MnBr2·4H2O (P21/c): calculated and measured properties

Formation energy: measured: -1539 kJ/mol for MnBr2(H2O)4, or -1.063 eV/atom (formation enthalpy, monoclinic, 298 K); -380.1 kcal/mol for MnBr2(H2O)4, or -1.099 eV/atom (formation enthalpy, 298 K); -367.5 kcal/mol for MnBr2(H2O)4, or -1.062 eV/atom (formation enthalpy, 298 K); -1575 kJ/mol for MnBr2(H2O)4, or -1.088 eV/atom (formation enthalpy, single crystal) | calculated: r2SCAN+U+rVV10 -1.139 eV/atom